RPBE//rev-vdW-DF2 run on Langmuir-Hinshelwood step hfac* + CH3OH* → Hhfac* + CH3O* on Ru(0001), Hhfac: hexafluoroacetylacetone (enol), hfac: hexafluoroacetylacetonate (remark: a lower minimum lies just before the saddle) finished: transition-state energy relative to the separately adsorbed reactants = 0.33 eV
rev-vdW-DF2 run on the reaction MoCl4* + Zn* → MoCl3* + ZnCl* on Mo(110) precovered with 14.3 Zn per nm², 1.12 nm² cell (remark: this method missed its lab check on clean surfaces' barriers) finished: transition-state energy relative to the separately adsorbed reactants = 0.51 eV